First-principles data

RbCu4S3 [P4/mmm], neutral Rb vacancy, 32-atom cell, from the pure elements | TPSS (remark: doubtful: it includes the strain energy of another functional's geometry) | defect formation enthalpy ΔH_f: 2.2 eV
Al2RuCo [Fm-3m], neutral ruthenium vacancy, 32-atom cell, chemical potentials of the pure elements | GGA-PBE | defect formation enthalpy ΔH_f: 1.6 eV
SnZrBa2O6 [P4/mmm], neutral barium vacancy, 30-atom cell, chemical potentials of the pure elements | GGA-PBEsol (remark: doubtful) | defect formation enthalpy ΔH_f: 9.1 eV
NbTaN2 [Amm2], neutral niobium on the tantalum site, biaxially strained by +3% in the (11-20) plane, supercell of 32 atoms, pure-element chemical potentials | GGA-PBE | defect formation enthalpy ΔH_f: -0.2 eV
B2 MnV, neutral vanadium vacancy, 32-atom host supercell, Mn-rich regime | SevenNet-l3i5 (machine-learned potential) | defect formation enthalpy ΔH_f: 1.5 eV
Co4GeSi3 [R3], neutral Co vacancy (next to 6 Co, 2 Ge and 5 Si), 32-atom cell, from the pure elements | LDA | defect formation enthalpy ΔH_f: 1.4 eV
Zr3WS2Se6 [P3m1], neutral selenium vacancy (site 6 of 6), 36-atom cell, chemical potentials of the pure elements | rVV10 | defect formation enthalpy ΔH_f: 2.5 eV
Mo2WNbS8 [P1], neutral sulfur vacancy (site 6 of 8), 24-atom cell, chemical potentials of the pure elements | r2SCAN+rVV10 (remark: doubtful: it includes the strain energy of another functional's geometry) | defect formation enthalpy ΔH_f: 3.1 eV